Computed values

| Crystal | Space group | Theory | Result |
|---|---|---|---|
| monoclinic vanadium chromium zinc carbide V2Cr4Zn3C3 | C2/c | r2SCAN | occupation n_3d per V atom 3.9; barycentre of the filled part of the V 3d band referenced to the Fermi energy -2.63 eV; occupation n_3d per Cr atom 5.2; barycentre of the filled part of the Cr 3d band referenced to the Fermi energy -2.63 eV; occupation n_3d per Zn atom 10; barycentre of the filled part of the Zn 3d band referenced to the Fermi energy -7.28 eV |
| monoclinic scandium vanadium oxide ScV2O6 | Cm | r²SCAN+U | occupation n_3d per Sc atom 1.1; centre of gravity of the occupied Sc 3d states with respect to the top of the valence band -4.19 eV; occupation n_3d per V atom 2.9; centre of gravity of the occupied V 3d states with respect to the top of the valence band -4.53 eV; occupation n_2p per O atom 4.8; centre of gravity of the occupied O 2p states with respect to the top of the valence band -3.99 eV |